{"compound": "BeCd4Zn3Te8", "space_group": "Pm", "system": "substitutional Ga on the Zn site (GaZn) (site 1 of 3), 1 out of 6", "method": "LDA", "cell parameter a [Å]": 7.547, "b [Å]": 4.355, "c-axis lattice parameter [Å]": 14.29, "average distance from the impurity site to the 4 nearest atoms [Å]": 2.727, "change in cell volume per atom [%]": 1.077}